CrIr₂Rh (space group I-4m2), (100) surface plane, 7.5 Å film | PBEsol | surface energy per unit area: 3.18 J/m2